{"formula": "α-cristobalite SiO2(101) with 4.9 single silanols per nm²", "case": "reaction O-H* + SiMe3(NMe2) + NH3 → O-SiMe3* + HNMe2 + NH3 (first ligand exchange), 1.63 nm² cell", "xc": "r²SCAN+rVV10", "remark": "this method missed its lab check on barriers; the saddle covers only part of the step", "E_a from the adsorbed state [eV]": 0.83, "transition-state energy relative to the separated reactants [eV]": -0.82, "activation energy of the reverse reaction starting from the adsorbed products [eV]": 1.39, "E_a,overall incl. desorption (largest energy increase from any state to a later one) [eV]": 1.29}